Computed values

an added carbon atom in amorphous Ta50Si20N30 (averaged over supercells, rate-determining saddle of the easiest path percolating through the periodic cell) was studied in DFT (r2SCAN) (remark: a learned potential made the glass), where its distance from C to the nearest host atom equals 1.93 Å and its number of nearest neighbours of C equals 4.7.